[LAK on r2SCAN geometries] amorphous InGaZnO₄ generated with a cooling rate of 270 K/ps, Ga atom (bonded to 4 O at 1.79 to 1.90 Å), defect-free, melt-quenched sample 8 (remark: such values missed their lab check; a learned potential made the glass; the sign means little, as η is near 1): NQCC C_Q for Ga-71 = 14.7 MHz